DFT results

When monoclinic Mo-Rh-Pt compound MoRh2Pt2 (space group C2/m) is calculated with DFT (r2SCAN), the elastic constant (C46) is 1.8 GPa.

When rhombohedral cesium calcium copper chloride (CsCa3Cu4Cl12) (space group R32) is calculated with r²SCAN+U+rVV10, the mean Bader charge (Cs) is 0.88 e, the mean Bader charge (Ca) is 1.60 e, the mean Bader charge (Cu) is 0.74 e and the mean Bader charge (Cl) is -0.72 e.

When Ir2MoSi (space group P4/mmm) is calculated with DFT (r2SCAN), the magnetic moment is 0.00 μB per atom.

When triclinic Bi3SbO7 (space group P-1) is calculated with DFT (r2SCAN), the mean Bader basin volume (Bi) is 19.1 Å³, the mean Bader basin volume (Sb) is 9.1 Å³ and the mean Bader basin volume (O) is 14.1 Å³.

We ran DFT (r2SCAN) on rhombohedral nickel phosphide (Ni7P3) (space group R-3) and found that its width of hyperbolic range is 0.00 eV and its mean interband ε2 from 800 to 2500 nm is 40.

When monoclinic In-Al compound In5Al (space group Cm) is calculated with DFT (r2SCAN), the electrons per atom (filled shells, In 5s) is 1.2, the band centre from the Fermi level (filled shells, In 5s) is -4.80 eV, the electrons per atom (filled shells, In 5p) is 1.8, the band centre from the Fermi level (filled shells, In 5p) is -3.52 eV, the electrons per atom (filled shells, Al 3p) is 1.9 and the band centre from the Fermi level (filled shells, Al 3p) is -3.64 eV.

We ran DFT (r2SCAN) on LaIr2Al3 (space group Cmcm) and found that its mean Bader charge (La) is 1.45 e, its mean Bader charge (Ir) is -3.20 e and its mean Bader charge (Al) is 1.65 e.

When Mg2CdZn2Se5 (space group Imm2) is calculated with r²SCAN+rVV10 shifted to the HSE06 gap, the refractive index at 589 nm (along a) is 2.47, the refractive index at 589 nm (along b) is 2.45 and the refractive index at 589 nm (along c) is 2.45.

We ran DFT (r2SCAN) on Sr4Pd2In3 (space group C2/m) and found that its interband ε2 (3 eV) is 5.6 and its interband ε2 (5 eV) is 3.4.

When rhombohedral cobalt iridium telluride (CoIrTe6) (space group R-3) is calculated with DFT (r2SCAN), the absorption of a small sphere in water (400 to 700 nm) is 11 μm²/μm³ and the absorption of a small sphere in water (700 to 1350 nm) is 4.0 μm²/μm³.

When hexagonal Sc-Ni-Pt-Ga compound ScNiPtGa (space group P-6m2) is calculated with DFT (r2SCAN), the states at the Fermi level is 0.67 per eV per atom.

We ran DFT (r2SCAN) on orthorhombic nickel boride (Ni3B) (space group Pnma) and found that its interband ε2 (0.5 eV) is 105, its interband ε2 (0.75 eV) is 75, its interband ε2 (1 eV) is 51, its interband ε2 (1.25 eV) is 35, its interband ε2 (1.5 eV) is 26 and its interband ε2 (2 eV) is 19.

We ran DFT (r2SCAN) on orthorhombic lanthanum nickel germanide (La3Ni2Ge7) (space group Cmmm) and found that its resistivity times mean free path along worst axis is 47.2 ×10⁻¹⁶ Ω m².

When trigonal strontium iron zirconium oxide (Sr3Fe2ZrO9) (space group P-3m1) is calculated with r²SCAN+U, the mean Bader basin volume (Sr) is 15.8 Å³, the mean Bader basin volume (Fe) is 6.7 Å³, the mean Bader basin volume (Zr) is 9.5 Å³ and the mean Bader basin volume (O) is 12.6 Å³.

We ran DFT (r2SCAN) on monoclinic yttrium cobalt indium germanide (Y4CoInGe4) (space group C2/m) and found that its formation energy is -0.82 eV per atom.

We ran DFT (r2SCAN) on orthorhombic barium calcium ruthenium oxide (BaCa2RuO5) (space group Immm) and found that its mean field temperature is 430 K and its Curie Weiss temperature is 373 K.

We ran DFT (r2SCAN) on orthorhombic Sr-Pt-Ga compound SrPt5Ga2 (space group Immm) and found that its interband ε2 (3 eV) is 13 and its interband ε2 (5 eV) is 4.8.

We ran DFT (r2SCAN) on tetragonal palladium gallium antimonide (Pd12Ga3Sb) (space group P4/mmm) and found that its field gradient Vzz (Sb) is 2.65 ×10²¹ V/m², its field gradient's asymmetry (Sb) is 0.00, its quadrupole coupling size (Sb) is 34.8 MHz and its highest NQR line (Sb) is 10.4 MHz.

When LaCuSiN (space group P4/nmm) is calculated with DFT (r2SCAN), the quadrupole coupling size (N) is 0.039 MHz and the highest NQR line (N) is 0.029 MHz.

We ran DFT (r2SCAN) on DyPt2In (space group P63/mmc) and found that its permittivity at 633 nm (ε1) is -3.9 and its permittivity at 633 nm (ε2) is 13.

When orthorhombic rubidium sodium indium antimonide (Rb2NaInSb2) (space group Ibam) is calculated with r²SCAN+rVV10, the energy above hull is 0.0 meV/atom, the cohesive energy is 2.45 eV/atom, the density is 4.24 g/cm³ and the formation energy with spin-orbit coupling is -0.615 eV/atom.

We ran r²SCAN+rVV10 on triclinic C12H22Co5O14 (space group P-1) and found that its elastic constant (C44) is 12.0 GPa, its elastic constant (C55) is 31.1 GPa, its elastic constant (C66) is 18.7 GPa, its elastic constant (C14) is 1.3 GPa, its elastic constant (C15) is -21.3 GPa and its elastic constant (C16) is 1.7 GPa.

We ran DFT (r2SCAN) on hexagonal Pd2La2GeSb (space group P-6m2) and found that its reflectance (450 nm) is 37 %, its reflectance (550 nm) is 32 %, its reflectance (633 nm) is 44 % and its reflectance (650 nm) is 48 %.

When Ca3Pd4Ge4 (space group I-43m) is calculated with DFT (r2SCAN), the permittivity at 633 nm (ε1) is -2.1 and the permittivity at 633 nm (ε2) is 16.